Simulation summary

r²SCAN gives Na3BS3 (#15) a net magnetic moment of 0.00 μB/atom.

r²SCAN predicts that KLiSn (#63) has a bulk modulus of 10 GPa.

r²SCAN gives Ta2NiAs (#11) a density of 13.59 g/cm³, a cohesive energy of 6.28 eV/atom and a states at Fermi level of 0.47 per eV per atom.

r²SCAN gives a (101) slab of PrPd4Sb2 (#136) a work function of 3.54 eV.

HSE gives KNbO2(SeO4)·H2O (#14) (temperature: 300) a lattice thermal conductivity along c at 300 K by the Boltzmann equation in HSE06 of 1.21 W/(m K).

HSE gives Ba2SrThTe7 (#44) (temperature: 300) a lattice thermal conductivity along c at 300 K by the Boltzmann equation in HSE06 of 0.44 W/(m K).

GGA-PBEsol gives InSnBi (I41md) a formation energy of 0.10 eV/atom.

HSEsol gives LiInSn2Se6 (#9) a net magnetic moment of 0.00 μB/atom.

r²SCAN predicts that the (01-12) surface of Ba5Cr5O14 (P-3m1) has a surface energy of 0.88 J/m2.

r²SCAN gives Ca3TeO6 (R-3) a computed band gap of 3.84 eV.

r2SCAN+rVV10 gives Sc3SiSe2 (#15) a formation energy of -1.57 eV/atom.

HSE gives brannerite-type MgV2O6 (temperature: 300) a lattice thermal conductivity in its best direction at 300 K by the Boltzmann equation in HSE06 of 3.70 W/(m K), a mean lattice thermal conductivity with one isotope of each element at 300 K by the Boltzmann equation in HSE06 of 2.63 W/(m K), a share of the heat-carrying phonons' scattering that is by four-phonon collisions at 300 K by the Boltzmann equation in HSE06 of 22.0 %, a free path beyond which half of the heat is carried at 300 K by the Boltzmann equation in HSE06 of 2.5 nm, a lattice thermal conductivity along a at 300 K by the Boltzmann equation in HSE06 of 1.99 W/(m K) and a lattice thermal conductivity along b at 300 K by the Boltzmann equation in HSE06 of 3.70 W/(m K).

r2SCAN+rVV10 predicts that Sr14Sn3As12 (R3) has a shear modulus of 27 GPa and a Young's modulus of 66 GPa.

HSE06 with spin-orbit coupling predicts that Ga5As3Te3 (#8) has an excess of the least direct gap over the band gap with spin-orbit coupling in HSE06 of 0.00 eV.

r²SCAN gives C5N4 (#82) a computed band gap of 4.62 eV.

optB86b-vdW predicts that Ca2Cu (#62) has a net magnetic moment of 0.00 μB/atom.